{"compound": "orthorhombic ordered Sn0.5Ge0.5O2", "space_group": "Cmmm", "method": "sX-LDA", "theoretical band-gap energy [eV]": 2.82}
{"compound": "hexagonal LaAuGe", "space_group": "P6_3/mmc", "method": "PBEsol", "theoretical band-gap energy [eV]": 0.00}